{"formula": "Zn2SSe", "sg": "P3m1", "case": "+1% biaxial strain parallel to (0001), zero out-of-plane strain", "xc": "PBE+U", "harmonic mean of the directional hole effective masses [mₑ]": 0.357, "energy difference ΔE with respect to the unstrained lattice [meV per atom]": 1.908, "average in-plane stress (tensile positive) [GPa]": 1.432}